{"compound": "CoNi3Al2", "space_group": "P2/m", "method": "MS-B86bl", "remark": "doubtful: it includes the strain energy of another functional's geometry", "ΔH_f [eV/atom]": -0.46}
{"compound": "Cu3Au-type Ni3Sn", "method": "SOGGA", "density of electronic states g(E) within roughly 0.2 eV on either side of the Fermi level [states/eV per atom]": 0.694, "average Fermi velocity [10⁵ m/s]": 1.511, "direction-averaged Drude plasma frequency [eV]": 1.728, "product of resistivity and electron mean free path, averaged over directions [10⁻¹⁶ Ω m²]": 26.44}
{"compound": "Ba2Pd2SiGe5", "space_group": "Amm2", "system": "+3.6% shear strain between [010] and [100]", "method": "SevenNet-0 (machine-learned potential)", "remark": "without LO-TO splitting", "ω_max(Γ) [cm-1]": 297}
{"compound": "Cs3Rb2CuSb2", "space_group": "R-3m", "method": "HISS", "calculated bandgap [eV]": 1.82}
{"compound": "V2GeN", "space_group": "P63/mmc, No. 194", "method": "MS-PBEl", "atomic volume [A^3/atom]": 11.6}
{"compound": "YScNb2O8", "space_group": "I-4, No. 82", "method": "PBEsol", "orientationally averaged electronic relative permittivity ε_r,∞": 5.297, "long-wavelength index of refraction (isotropic average)": 2.301, "birefringence (n_e − n_o)": -0.091}
{"compound": "CdGaSbTe", "space_group": "R3m", "system": "+2.25% biaxial strain in the (0001) plane", "method": "optB88-vdW", "atomic volume [A^3/atom]": 34.6}
{"compound": "V4CrW", "space_group": "P2/m, No. 10", "method": "HSE06", "atomic volume [A^3/atom]": 13.2}
{"compound": "Rb2LiScF6", "space_group": "Fm-3m, No. 225", "method": "PBEsol", "static ε_r": 10.2}
{"compound": "Sr2SbBr", "space_group": "I41/amd, No. 141", "method": "optB88-vdW", "directional harmonic mean hole mass ⟨1/m_h*⟩⁻¹ [m₀]": 0.411, "G_VRH [GPa]": 18.21, "E_VRH [GPa]": 44.96, "second-order elastic constant C11 [GPa]": 77.78, "second-order elastic constant C12 [GPa]": 11.07, "second-order elastic constant C13 [GPa]": 10.26}
{"compound": "MgGa2SnN4", "space_group": "I-42m, No. 121", "method": "HSE12s", "atomic volume [A^3/atom]": 12.4}
{"compound": "TaMo2N", "space_group": "Cmmm", "method": "r²SCAN+rVV10", "ΔH_f [eV/atom]": -0.33}